DFT results

CH2CO* dissociation into CH2* and CO* on Ir(111); rev-vdW-DF2; C···C distance in the TS, breaking bond 1.65 Å; imaginary frequency of the transition state (magnitude, rigid slab) 256 cm^-1; q_Bader(ads) at the TS -0.21 e; ZPE(TS) − ZPE(reactant state) -0.06 eV